At the PBEsol level, an interstitial Ni atom in MgO (magnesium oxide) (zero net charge) (remark: rough, as an atom is too loosely held to be harmonic) shows a Ni–O stretching force constant for the 2 nearest O neighbors of 17.5 eV/Å², a Ni–Mg stretching force constant for the 2 nearest Mg neighbors of 13.9 eV/Å² and a Ni–Mg stretching force constant for the 3rd nearest Mg atom of 4.4 eV/Å².